Within r2SCAN+D3(BJ), Pt₂TaSe₅Te [No. 8] is found to have a volume of 22.5 Å³/atom.
Ba₂AgO₄ (barium silver oxide) [No. 69] was studied in r2SCAN, where its volume equals 16.1 Å³/atom.
Within MACE-MPA-0 (machine-learned potential), SrMo₃W₃S₈ (strontium molybdenum tungsten sulfide) [No. 1] is found to have a volume of 19.2 Å³/atom.
Within r2SCAN, Al₄Ag₃CuPt₂Rh₂Ti₄ [No. 121] is found to have a volume of 15.1 Å³/atom.